When Sn$_2$GeSiO$_8$ [#47] ([100] axis strained uniaxially by +0.8%) is calculated with vdW-DF-C09, the mean electron effective mass is 0.18 m_e. We ran DFT (r2SCAN) on MgCdSnGeO$_6$ [#146] (+1.5% isotropic strain within the (0001) plane) and found that its mean electron effective mass is 0.25 m_e. When a sheet of indium monotelluride (InTe) is calculated with DFT (PBE), the calculated smallest direct gap is 1.548 eV. When Ca3ZnO4 [P-6m2] is calculated with DFT-LDA, the volume is 14.4 Å³/atom. When a sheet of SnPtSe$_4$ is calculated with DFT (r2SCAN), the lowest optical phonon at the zone centre (negative if imaginary) is 84.00 cm⁻¹. We ran DFT (PBE) on YGa$_2$N$_3$ [#164] and found that its bulk modulus is 176 GPa. We ran DFT (PBE) on Cr$_2$Cl$_5$ [#15] and found that its volume is 23.1 Å³/atom. When Be$_3$HgS$_2$Te$_2$ [#160] is calculated with DFT (r2SCAN), the volume is 21.3 Å³/atom. When NbV4Mo [F-43m] is calculated with DFT (PBEsol), the volume is 14.3 Å³/atom. When Li2CdSn [P-6m2] is calculated with DFT (PBEsol), the volume is 20.5 Å³/atom. We ran HSE06@PBE on Ca$_3$AsPO$_8$ [#160] and found that its calculated smallest direct gap is 6.427 eV. When TiSnO$_4$ [#65] is calculated with DFT (PBE), the volume is 11.7 Å³/atom. We ran GLLB-SC on Hf3Se2S4 [P-1] (remark: doubtful) and found that its mean electron effective mass is 0.60 m_e. When MoAg [Cmmm] (-1% biaxial strain in the (100) plane) is calculated with MACE-MPA-0 (machine-learned potential) (remark: without LO-TO splitting), the highest zone-center phonon frequency is 178 cm-1. We ran DFT (PBEsol) on SnSiO4 [Cmmm] (-1% biaxial strain in the (001) plane) and found that its lowest optical phonon at the zone centre (negative if imaginary) is 128.3 cm⁻¹ and its mean electronic relative permittivity is 4.040. When In$_5$GaP$_6$ [#156] ([0001] axis strained uniaxially by +0.75%) is calculated with HSE06@PBE, the calculated smallest direct gap is 1.207 eV. When RhCo$_4$ [#166] ([0001] axis strained uniaxially by +1%) is calculated with PET-OMat-S (machine-learned potential), the volume is 11.8 Å³/atom. When Fe2RhPtB4 [Pm] is calculated with MACE-MPA-0 (machine-learned potential), the shear modulus (Hill average) is 65.03 GPa and the Young's modulus (Hill average) is 178.1 GPa. We ran GW (G₀W₀@PBE) on SiSn [P63mc] and found that its calculated smallest direct gap is 0.619 eV. When Hf2ZrTiO8 [I-42m] is calculated with TASK, the calculated smallest direct gap is 4.440 eV. When Cs2Sn2Br3I3 [Cmmm] is calculated with SevenNet-l3i5+D3(BJ) (machine-learned potential), the volume is 42.7 Å³/atom. When ordered In$_{0.25}$Ga$_{0.75}$Se [#156] is calculated with PBE+D3(BJ), the volume is 25.7 Å³/atom. When rock-salt scandium nitride is calculated with DFT (PBE), the longitudinal speed of sound in a polycrystal is 9.788 km/s, the transverse speed of sound in a polycrystal is 6.062 km/s and the elastic Debye temperature is 882.2 K. Measurements on it find a Debye temperature of 721 K. We ran optB86b-vdW on TaNiAl2 [I-4m2] (-1.5% uniaxial strain along [001]) and found that its calculated band gap is 0.00 eV.